P63mc phase of ZnO incorporating 2.6×10²¹ P atoms per cm³ in place of 6.25% of its Zn atoms, neutral-dopant supercell, cell held at the pristine r2SCAN lattice, mirror-only site symmetry, spin-orbit coupling omitted
functional: TASK on r2SCAN geometries
remark: not checked against measurements
calculated mean in-gap impurity-band position ⟨EIB⟩ − E_VBM: 0.06 eV
calculated in-gap impurity band minimum (energy above the VBM): -0.13 eV
calculated upper edge of the dopant-induced band in the gap with respect to the valence-band maximum: 0.16 eV
electron occupancy of the impurity band in the bandgap: 100 %
projection of the in-gap impurity band onto the P atom: 25 %
total projected weight of the in-gap impurity states on P's neighbors: 45 %

2H-WSe2:C (P63/mmc, [C] = 6.7×10²⁰ cm⁻³, 2.08% of Se sites), layered bulk crystal, periodic neutral dopants, pristine r2SCAN+rVV10 cell, no SOC
functional: TASK on r2SCAN+rVV10 geometries
remark: not checked against measurements; the valence band edge is ill-defined
calculated mean in-gap impurity-band position ⟨EIB⟩ − E_VBM: 0.65 eV
calculated in-gap impurity band minimum (energy above the VBM): 0.63 eV
calculated upper edge of the dopant-induced band in the gap with respect to the valence-band maximum: 0.71 eV
electron occupancy of the impurity band in the bandgap: 0.0 %
projection of the in-gap impurity band onto the C atom: 17 %
total projected weight of the in-gap impurity states on C's neighbors: 11 %

2H-MoSe2:Si (P63/mmc, [Si] = 6.7×10²⁰ cm⁻³, 2.08% of Se sites), layered bulk crystal, periodic neutral dopants, pristine r2SCAN+rVV10 cell, no SOC
functional: r2SCAN on r2SCAN+rVV10 geometries
remark: not checked against measurements
calculated mean in-gap impurity-band position ⟨EIB⟩ − E_VBM: 0.75 eV
calculated in-gap impurity band minimum (energy above the VBM): 0.69 eV
calculated upper edge of the dopant-induced band in the gap with respect to the valence-band maximum: 0.88 eV
electron occupancy of the impurity band in the bandgap: 0.0 %
projection of the in-gap impurity band onto the Si atom: 22 %
total projected weight of the in-gap impurity states on Si's neighbors: 26 %

BP:Mg (F-43m, [Mg] = 2.7×10²¹ cm⁻³, 6.25% of the B sublattice), neutral dopants in a periodic supercell, undoped r2SCAN lattice parameters, without SOC
functional: LAK on r2SCAN geometries
remark: not checked against measurements; its carriers are neither clearly free nor bound; the valence band edge is ill-defined
calculated mean in-gap impurity-band position ⟨EIB⟩ − E_VBM: 0.08 eV
calculated in-gap impurity band minimum (energy above the VBM): -0.41 eV
calculated upper edge of the dopant-induced band in the gap with respect to the valence-band maximum: 0.57 eV
electron occupancy of the impurity band in the bandgap: 59 %
projection of the in-gap impurity band onto the Mg atom: 4 %
total projected weight of the in-gap impurity states on Mg's neighbors: 37 %

GaN:As (P6₃mc) with [As] = 6.1×10²⁰ cm⁻³ (1.39% of N sites), neutral dopants in a periodic supercell, undoped r2SCAN lattice parameters, without SOC
functional: LAK on r2SCAN geometries
remark: not checked against measurements
calculated mean in-gap impurity-band position ⟨EIB⟩ − E_VBM: 0.12 eV
calculated in-gap impurity band minimum (energy above the VBM): 0.03 eV
calculated upper edge of the dopant-induced band in the gap with respect to the valence-band maximum: 0.23 eV
electron occupancy of the impurity band in the bandgap: 100 %
projection of the in-gap impurity band onto the As atom: 20 %
total projected weight of the in-gap impurity states on As's neighbors: 14 %

4H-SiC (P63mc) with O on 6.25% of the C sites (3.0×10²¹ cm⁻³), periodic array of neutral dopants, site beside 4 Si (hexagonal), at the undoped r2SCAN lattice, site symmetry m, no spin-orbit coupling
functional: DFT-r2SCAN
remark: not checked against measurements; the structure may be peculiar to so small a cell; another form is close in energy, and other methods may prefer it
calculated mean in-gap impurity-band position ⟨EIB⟩ − E_VBM: 1.31 eV
calculated in-gap impurity band minimum (energy above the VBM): 0.28 eV
calculated upper edge of the dopant-induced band in the gap with respect to the valence-band maximum: 1.81 eV
electron occupancy of the impurity band in the bandgap: 100 %
projection of the in-gap impurity band onto the O atom: 6 %
total projected weight of the in-gap impurity states on O's neighbors: 44 %

SiGe:O (F-43m, N_O = 3.7×10²⁰ cm⁻³, 1.56% of Si sites), ordered alloy, neutral dopants in a periodic supercell, undoped r2SCAN lattice parameters, 3m site symmetry, without SOC
functional: LAK on r2SCAN geometries
remark: not checked against measurements; another form is close in energy, and other methods may prefer it
calculated mean in-gap impurity-band position ⟨EIB⟩ − E_VBM: 0.85 eV
calculated in-gap impurity band minimum (energy above the VBM): 0.60 eV
calculated upper edge of the dopant-induced band in the gap with respect to the valence-band maximum: 0.98 eV
electron occupancy of the impurity band in the bandgap: 0.0 %
projection of the in-gap impurity band onto the O atom: 5 %
total projected weight of the in-gap impurity states on O's neighbors: 46 %